DFT results

CsRbHfCl6 in P-31c by DFT-HSE06 -> calculated band gap 5.66 eV
Y2ScAs3 in P-3m1, no. 164 by DFT-HSE06 -> calculated band gap 0.00 eV
BaZnSe2 in Pnma, no. 62 by DFT-HSE06 -> calculated band gap 2.77 eV
CdSeCl in P2/m by r²SCAN+rVV10 -> calculated band gap 1.70 eV
HfCr3Ge2 in P63/mmc, no. 194 by DFT-r2SCAN -> calculated band gap 0.00 eV
Fr3CoH6 in Fm-3m, no. 225 by DFT-HSE06 -> calculated band gap 3.90 eV
YBO3 in Cmcm by DFT-HSE06 -> calculated band gap 7.08 eV
Ba2AuI in R3m, no. 160 by DFT-HSE06 -> calculated band gap 0.00 eV
Sr3Mg7Ge4 in C2/m, no. 12 by DFT-HSE06 -> calculated band gap 0.00 eV
Ba2CaPdO6 in Fm-3m, no. 225 by DFT-HSE06 -> calculated band gap 0.19 eV
Na3Pm3HfS8 in R-3m, no. 166 by DFT-HSE06 (remark: 4f levels left out) -> calculated band gap 2.73 eV
Pb2HgNpO8 in Cmmm by DFT-HSE06 -> calculated band gap 1.63 eV
RbNa2LaCl6 in R3, no. 146 by DFT-HSE06 -> calculated band gap 6.68 eV
Tl3TbBi2Se6 in C2/m, no. 12 by DFT-HSE06 (remark: 4f levels left out) -> calculated band gap 1.20 eV
Mg2Au2Al in P4/mbm, no. 127 by DFT-r2SCAN -> calculated band gap 0.00 eV
SrCa5O6 in C2/m, no. 12 by GW (G0W0@r²SCAN) -> calculated band gap 6.30 eV